Computed values

crystal; space group; method; shear modulus μ [GPa]; elastic modulus [GPa]
Zr4AlN2; Cmcm; GGA-PBEsol; 98; 247
Mn2Pd3; Cmmm; r²SCAN; 65; 171
MgBe4Te5; I-4m2; r2SCAN+rVV10; 31; 79
CrSnAsO6; P312; r2SCAN+U; 125; 315
Tl2InGaTe4; I-42m; r2SCAN+rVV10; 16; 40
Sr2GeO4; I4/mmm; r²SCAN; 81; 201
Sr4Ti4O11; Amm2; r²SCAN; 93; 234
Mg2VO4; I4_1/amd; r2SCAN+U; 54; 146